Simulation summary

Compound & Space group & System & Theory & Remark & Optical transition energy (median) [eV] \\
\hline
AgYF4 & P4/mmm & on the lattice of AgSbF4 & DFT-PBEsol & - & 10.81 \\
InGa3PSb3 & Amm2 & - & DFT (r2SCAN) & - & 3.434 \\
Tl$_2$ZnF$_4$ & No. 139 & +2% biaxial strain in the (001) plane & HSE06+BSE & - & 6.625 \\
CsMgZn$_3$As$_3$ & No. 25 & - & DFT-PBEsol & - & 3.404 \\
InGaCl$_6$ & No. 5 & - & TM & - & 8.764 \\
LiAlW$_2$O$_8$ & No. 164 & - & DFT-PBEsol & - & 7.939 \\
SrTa$_2$O$_6$ & No. 123 & - & TPSS & - & 6.276 \\
SrCaZr$_2$O$_6$ & No. 123 & - & DFT (r2SCAN) & - & 8.462 \\
TlPS$_3$ & No. 71 & - & DFT-PBEsol & - & 4.936 \\
PdTeO$_3$ & No. 11 & -1% biaxial strain in the (001) plane & N12 & - & 4.402 \\
NaHSe & No. 99 & - & M06-HF & doubtful: differences from other cells or methods may come from unequal k-meshes, smearings or other settings & 12.06 \\
BaHfSe$_3$ & No. 38 & - & DFT-PBEsol & - & 2.954 \\